When a neutral Ti-on-W antisite in Nb2WTiC4 [R3m] (32-atom cell) is calculated with GGA-PBEsol, the DOS near EF (about ±0.4 eV) is 0.328 states/eV per atom.
We ran BEEF-vdW on a Ga atom occupying an Al lattice site (Ga_Al) in Ti2Pd9Al [P4/mmm] (1 of 4 replaced) and found that its DOS near EF (about ±0.4 eV) is 0.475 states/eV per atom.